1. PbLaLiP2 (Pmmm, orthorhombic), uniaxial [100] strain of -0.75%: PBE volume 22.1 Å³ per atom
2. TiGeO4 (P-42_1m, tetragonal): PBE computed E_g^dir 1.460 eV
3. PdPtTe4 (P2/m, monoclinic), (001) plane strained biaxially by +2%, remaining dimensions unchanged: PBEsol density of states within about 0.2 eV of the Fermi energy 0.445 states/eV per atom, elastic strain energy 8.739 meV/atom, direction-averaged in-plane stress σ_ip (positive for tension) 2.745 GPa
4. GaInS2 (I4/mcm, tetragonal), initially I4/mcm: rev-vdW-DF2 volume 23.1 Å³ per atom
5. In2Al2P3Sb (Cmm2): PET-OMAD-S (machine-learned potential) bulk modulus K 65 GPa
6. cubic AlAs: PBE ε(0) 11.6; vs experiment: static permittivity 10.1 (zincblende, 300 K)
7. PbCdTe2 (C2/m), -1% biaxial strain in the (001) plane: PBE volume 31.3 Å³ per atom
8. TiNbN2 (P4/mmm), +2.4% biaxial strain in the (110) plane, other dimensions held: rSCAN density of states within about 0.2 eV of the Fermi energy 0.508 states/eV per atom